Simulation summary

PBEsol on r2SCAN geometries gives Co diffusion by exchange with a vacancy in WC [P-6m2, hexagonal] (substitutional on the C site, paired with V_C) (remark: not checked against measurements; activation energies built on it missed their lab check) a migration energy in the (001) plane of 3.11 eV, an upper bound on the migration barrier for three-dimensional diffusion of 4.86 eV and an energy of the highest solute–vacancy exchange transition state above the lowest-energy solute–vacancy pair of 3.11 eV.

DFT-r2SCAN gives diffusion of the Ru vacancy along the coincidence interface of RuAl(110) with Ta-terminated WC-type TaN(0001) (matched at 6:10 surface cells, rotated by 24.7°, TaN strained by 1.6% and -0.5%) (remark: this method missed its lab check; an idealized interface) a [001] migration barrier of 2.04 eV, a [1-10] migration barrier of 2.04 eV, a lowest activation energy for migration along the boundary minus that in the bulk of -0.07 eV and a migration barrier in the easiest direction minus the bulk's, plus the segregation energy of -0.30 eV.

RPBE on r2SCAN geometries predicts that Co diffusion by exchange with a vacancy in NbC [Fm-3m, cubic] (substitutional on the C site, paired with V_C) (remark: not checked against measurements; the ideal crystal is unstable in this method; activation energies built on it missed their lab check) has a 3D migration barrier of 2.14 eV and an energy of the highest solute–vacancy exchange transition state above the lowest-energy solute–vacancy pair of 1.18 eV.

DFT-PBEsol predicts that interstitial Al in Ru2Al3 [I4/mmm] (remark: the same calculation in r2SCAN missed its lab check on diffusion in compounds; uses lower magnetic states in which it wasn't relaxed) has a migration barrier in the basal plane of 0.01 eV and an Ea for diffusion in the a–b plane, formation energy included, stoichiometric material at 300 °C of 5.15 eV.

RPBE on r2SCAN geometries gives Ni_i migration in Ta2C [P-3m1, trigonal] (remark: not checked against measurements) a migration energy in the (001) plane of 2.66 eV, an upper bound on the migration barrier for three-dimensional diffusion of 3.95 eV and a dissolution energy of Ni at the rate-limiting saddle point (reference: bulk nickel) of 6.18 eV.

DFT-HSE06 predicts that Al migration by the interstitial mechanism in 3C-SiC [F-43m] (path: the lowest for long-range travel, charge +3) (remark: not checked against measurements) has a migration energy of 3.09 eV, a migration volume (positive if pressure raises the barrier) of 1.5 Å^3, a dE_m/dε for in-plane biaxial strain, (001) plane (ε > 0 in tension) of -30 meV/%, a min. dE_m/dε over orientations (uniaxial stress ∥ [110], tensile ε > 0) of -60 meV/% and a maximum strain derivative of the migration barrier over orientations, uniaxial stress along [110] (tensile strain positive) of 29 meV/%.

DFT-r2SCAN gives N_i migration in HfSiO4 [I4_1/amd, tetragonal] (path: the lowest for long-range travel along one line, charge -3) (remark: not checked against measurements) a migration energy of 1.67 eV.

DFT-PBEsol gives diffusion of the Si vacancy in bulk tetragonal MoSi2 (remark: the same calculation in r2SCAN missed its lab check) an Em of 0.59 eV.

RPBE gives an adsorbed molybdenum atom on the (111) facet of bcc molybdenum (bulk-truncated surface) (remark: the same calculation in r2SCAN missed its lab check; this ideal face wouldn't be stable in equilibrium) a migration energy of 1.96 eV.

DFT-PBEsol gives the Cu vacancy on Al-terminated D513 Cu2Al3(0001) (surface atoms repositioned to the most stable arrangement identified in the cell of the ideal termination) (remark: the same calculation in r2SCAN missed its lab check on pure metals' adatoms; its lowest form is Al vacancy plus Al on Cu's site; a lower path may exist; this form of the face wouldn't be stable in equilibrium) a migration energy of 1.48 eV, an Ea of diffusion, formation energy included, stoichiometric crystal at 300 °C of 2.21 eV and a saddle-point energy relative to the unreconstructed defect of 1.34 eV.

DFT-r2SCAN gives diffusion of the interstitial O along the Σ5 (310)[001] symmetric tilt grain boundary in CsCl-type NiAl (remark: not checked against measurements) a [001] migration barrier of 1.07 eV, a [1-30] migration barrier of 1.81 eV, a lowest activation energy for migration along the boundary minus that in the bulk of 1.01 eV and a migration barrier in the easiest direction minus the bulk's, plus the segregation energy of -1.09 eV.

PBEsol on r2SCAN geometries predicts that Ni diffusion by exchange with a vacancy in TaC [Fm-3m, cubic] (substitutional on the C site, paired with V_C) (remark: not checked against measurements; activation energies built on it missed their lab check) has a 3D migration barrier of 2.78 eV and an energy of the highest solute–vacancy exchange transition state above the lowest-energy solute–vacancy pair of 2.25 eV.

optB86b-vdW on r2SCAN geometries gives Si diffusion by exchange with a vacancy in ZrN [Fm-3m, cubic] (substitutional on the N site, paired with V_N) (remark: not checked against measurements; activation energies built on it missed their lab check) a 3D migration barrier of 3.41 eV and an energy of the highest solute–vacancy exchange transition state above the lowest-energy solute–vacancy pair of 3.35 eV.

DFT-PBEsol predicts that diffusion of the Ru self-interstitial along the Σ7 (321)[-111] symmetric tilt grain boundary in CsCl-type RuAl (remark: not checked against measurements; may depend on the cell's width) has a [1-45] migration barrier of 1.66 eV, a lowest activation energy for migration along the boundary minus that in the bulk of 0.34 eV and a migration barrier in the easiest direction minus the bulk's, plus the segregation energy of -3.30 eV.

RPBE gives the Pd vacancy in Pd2Si [P-62m, hexagonal] (remark: the same calculation in r2SCAN missed its lab check on diffusion in compounds; the crystal distorts easily, so it may depend on the cell) a migration barrier in the basal plane of 0.81 eV, an Ea for diffusion in the a–b plane, formation energy included, stoichiometric material at 300 °C of 1.63 eV, a migration energy Em (∥ c) of 0.70 eV and a c-axis diffusion activation energy Q, E_f + Em, stoichiometric composition at 300 °C of 1.53 eV.

DFT-r2SCAN gives Ni migration by the interstitial mechanism in TaSi2 [P6222] (remark: not checked against measurements) a migration barrier Em (∥ [100]) of 2.40 eV, a 3D migration barrier of 2.61 eV and a dissolution energy of Ni at the rate-limiting saddle point (reference: bulk nickel) of 3.48 eV.

RPBE predicts that substitutional Zr on the Al sublattice paired with a single Al vacancy in ZrAl3 [I4/mmm, tetragonal] (D0_23 structure) (remark: the same calculation in r2SCAN missed its lab check on diffusion in compounds) has a migration barrier in the basal plane of 1.17 eV, an Ea for diffusion in the a–b plane, formation energy included, stoichiometric material at 300 °C of 3.87 eV and a migration energy in the basal plane, referenced to the lowest-energy metastable state on the migration path of 1.10 eV.

RPBE on r2SCAN geometries predicts that Ru migration by the vacancy mechanism in TiN [Fm-3m] (on Ti's site, paired with a vacancy of Ti) (remark: not checked against measurements; activation energies built on it missed their lab check) has a 3D migration barrier of 3.28 eV and an energy of the highest solute–vacancy exchange transition state above the lowest-energy solute–vacancy pair of 2.74 eV.

DFT-PBEsol gives Co_i migration in ZnGaInO4 [P2/m, monoclinic] (with its cations ordered, path: the lowest for long-range travel along one line, charge +2) (remark: not checked against measurements) a migration energy of 0.33 eV.

RPBE gives the Cu adatom on fcc Cu(111) (in a larger cell of 150 sites, ideal cut) (remark: the same calculation in r2SCAN missed its lab check) a migration energy of 0.05 eV.

RPBE predicts that the Ti adatom on Al/Ti-terminated L10 TiAl(110) (bulk-truncated surface) (remark: the same calculation in r2SCAN missed its lab check on pure metals' adatoms; its lowest form is Ti on Al's site plus Al adatom; uses lower magnetic states in which it wasn't relaxed) has an energy barrier to migration parallel to [1-10] of 1.01 eV, a diffusion activation energy Q = E_f + Em along [1-10], stoichiometric crystal at 300 °C of 2.50 eV, a barrier height for diffusion in the [1-10] direction (lowest metastable state on the path taken as zero) of 1.00 eV, a migration energy barrier transverse to [1-10] of 1.01 eV, an Ea of diffusion ⊥ [1-10], formation energy included, stoichiometric crystal at 300 °C of 2.50 eV and a ΔE_mig (⊥ [1-10], relative to lowest metastable state on path) of 1.00 eV.

HSE06 on r2SCAN geometries gives Al migration by the interstitial mechanism in V2N [P-31m] (remark: not checked against measurements; a hybrid on so coarse a k-mesh is unreliable in a metal) a migration energy in the (001) plane of 1.94 eV.

RPBE predicts that the Si vacancy in RuSi [Pm-3m, cubic] (remark: the same calculation in r2SCAN missed its lab check on diffusion in compounds) has a migration energy of 1.77 eV and a Q (formation plus migration), stoichiometric crystal at 300 °C of 2.43 eV.

DFT-PBEsol predicts that the Si adatom on Si-terminated W5Si3-type W5Si3(110) (bulk-truncated surface) (remark: the same calculation in r2SCAN missed its lab check on pure metals' adatoms; another, rearranged cut of this plane is lower) has an energy barrier to migration parallel to [001] of 0.38 eV, a diffusion activation energy Q = E_f + Em along [001], stoichiometric crystal at 300 °C of 1.42 eV, a barrier height for diffusion in the [001] direction (lowest metastable state on the path taken as zero) of 0.38 eV, a migration energy barrier transverse to [001] of 1.08 eV and an Ea of diffusion ⊥ [001], formation energy included, stoichiometric crystal at 300 °C of 2.12 eV.

DFT-PBEsol gives K_i migration in α-quartz SiO2 [P3_221, trigonal] (path: the lowest for long-range travel along one line, charge +1) (remark: not checked against measurements) a migration energy of 0.05 eV.

DFT-HSE06 predicts that Cu_i migration in zinc blende GaP [F-43m, cubic] (path: the lowest for long-range travel, charge +1) (remark: not checked against measurements) has a migration energy of 0.45 eV, a migration volume (positive if pressure raises the barrier) of -0.8 Å^3, a dE_m/dε for in-plane biaxial strain, (001) plane (ε > 0 in tension) of 5 meV/%, a min. dE_m/dε over orientations (uniaxial stress ∥ [110], tensile ε > 0) of 2 meV/% and a maximum strain derivative of the migration barrier over orientations, uniaxial stress along [110] (tensile strain positive) of 2 meV/%.

DFT-r2SCAN predicts that V_Al migration in ScAl3 [Pm-3m, cubic] (self-diffusion) (remark: not checked against measurements; activation energies built on it missed their lab check) has a 3D migration barrier of 1.05 eV.

optB86b-vdW on r2SCAN geometries gives Cu diffusion by exchange with a vacancy in CoSi2 [Fm-3m, cubic] (substitutional on the Co site, paired with V_Co) (remark: not checked against measurements; an upper bound; activation energies built on it missed their lab check) a 3D migration barrier of 2.53 eV and an energy of the highest solute–vacancy exchange transition state above the lowest-energy solute–vacancy pair of 1.27 eV.

DFT-PBEsol gives Hf_ad on Al/Hf-terminated HfAl(111) (CrB prototype) (most stable termination, unreconstructed) (remark: the same calculation in r2SCAN missed its lab check on pure metals' adatoms; its lowest form is Hf on Al's site plus Al adatom; a lower path may exist) a migration energy barrier transverse to [10-1] of 1.68 eV, an Ea of diffusion ⊥ [10-1], formation energy included, stoichiometric crystal at 300 °C of 2.81 eV, a ΔE_mig (⊥ [10-1], relative to lowest metastable state on path) of 1.38 eV and a relative saddle energy (path ⊥ [10-1], unreconstructed defect taken as zero) of 1.37 eV.

RPBE on r2SCAN geometries predicts that Ru_i migration in Ta2N [P-31m, trigonal] (remark: not checked against measurements; a lower, disordered structure isn't counted) has a migration energy in the (001) plane of 0.66 eV, a 3D migration barrier of 1.37 eV and a dissolution energy of Ru at the rate-limiting saddle point (reference: bulk ruthenium) of 7.17 eV.

DFT-PBEsol predicts that Pd_i migration in wurtzite GaN (path: the lowest for long-range travel within one plane, charge +2) (remark: a change of spin could lower the barrier; not checked against measurements) has a migration energy of 0.59 eV.

optB86b-vdW on r2SCAN geometries gives Ni migration by the vacancy mechanism in NiSi [Pnma] (self-diffusion, axes b < a < c) (remark: not checked against measurements; an upper bound; activation energies built on it missed their lab check) a 3D migration barrier of 2.43 eV.